Computed values

According to r2SCAN, MgScGaO4 (space group R3m) (-1.5% biaxial strain in the (0001) plane) has a computed direct band gap of 3.990 eV.

At the Stillinger-Weber (force field) level, Cd5HgSe6 (space group P3m1, #156) shows a cell volume per atom of 27.8 A^3/atom.

According to SCAN, CdTaO3 (space group Pm-3m, #221) has an electronic DOS in a window of about ±0.2 eV centered on the Fermi energy of 0.378 states/eV per atom.

At the LDA level, PtCu (space group P3m1, #156) ((0001)-plane biaxial strain: +1.5%) shows a cell volume per atom of 13.4 A^3/atom.

At the PBE level, zincblende AlP (uniaxial strain ε = -1.6% along [110]) shows an average ε_∞ of 8.079 and a mean long-wavelength refractive index of 2.842. In the lab, unstrained AlP (zinc-blende, F-43m) shows an electronic permittivity of 7.5. In the lab, unstrained AlP (zincblende, F-43m) shows a refractive index of 3 (298 K).

According to PBEsol, Cd3Sb2 (space group Pn-3m, #224) has a lowest optical-branch frequency at the BZ center (negative for an imaginary mode) of -38.75 1/cm.

According to PBEsol, YNbO4 (space group P21/c, #14) ((100)-plane biaxial strain: -1.5%) has a hole effective mass (harmonic mean over directions) of 3.354 m_e, a strain energy E_s of 6.034 meV per atom and a ⟨σ_∥⟩ (tension positive) of -4.727 GPa.

According to PBE, V6GeSi (space group Pm-3, #200) (uniaxial strain ε = +1.2% along [001]) has a cell volume per atom of 13.3 A^3/atom.

At the PBEsol level, Cu2CdSnO4 (space group C2/m) shows a unit-cell edge length a of 11.76 Å, a b lattice parameter of 3.258 Å, a unit cell dimension c of 5.913 Å, a volumetric mass density of 6.293 g cm⁻³, a mean nearest-neighbor separation of 1.912 Å and a lattice angle β of the conventional cell of 100.5 degrees.

According to PBEsol, Co4InBi (space group P-6m2) has an electronic DOS in a window of about ±0.2 eV centered on the Fermi energy of 1.726 states/eV per atom, a spin polarization near E_F of -61.34 % and a max. atomic spin moment m_s of 1.298 Bohr magnetons.

At the PBEsol level, Ba2GaTaO6 (space group Fm-3m, #225) shows a cell volume per atom of 13.0 A^3/atom.

According to PBE, InAl5P6 (space group Pmm2) has a hole effective mass (harmonic mean over directions) of 0.448 m_e.

At the PBEsol level, In3Al3Sb3PAs2 (space group Cm, #8) (under an applied pressure of 1 GPa) shows a unit-cell edge length a of 15.89 Å, a b lattice parameter of 4.235 Å, a unit cell dimension c of 10.15 Å, a volumetric mass density of 4.913 g cm⁻³, a mean nearest-neighbor separation of 2.550 Å and a shortest Al–X distance (X in the first shell) of 2.399 Å.

According to PBE+D3(BJ), Heusler LiAg2In has a second-order elastic constant C44 of 43.94 GPa and a VRH Poisson's ratio of 0.374.

At the r2SCAN level, Pb2SrTi3O9 (space group Amm2, #38) (lattice fixed to that of Ba2SrTi3O9) shows an electron effective mass of 0.85 m_e.

According to optB88-vdW, zincblende CdS has a computed direct band gap of 0.929 eV. Measurements on it find a band gap of 2.4 eV (zincblende, 300 K, direct).